Compound & Space group & Method & Theoretical smallest direct gap [eV] \\
\hline
orthorhombic ordered Zr$_{0.75}$Ti$_{0.25}$O$_2$ & Pmmm, No. 47 & PBEsol & 1.780 \\